Computed values

- LaPdSi [P213], Y substituting for La, 1 in 8: hybrid DFT (HSE06) substitution energy 0.12 eV
- CuAu I, Hg dopant on an Au site, 1-in-16 replacement: DFT (PBEsol) (remark: doubtful: two programs disagree under PBEsol) substitution energy 0.43 eV
- Ti3Ta4NbC4 [P3m1], W substituting for Nb, 1 in 4: MACE-MPA-0 (machine-learned potential) substitution energy 0.77 eV
- monoclinic Zn2Hg3Se5 [Cm], Bi dopant on a Hg site (site 2 of 3), 1-in-9 replacement: hybrid DFT (HSE06) (remark: doubtful: it includes the strain energy of another functional's geometry) substitution energy 1.59 eV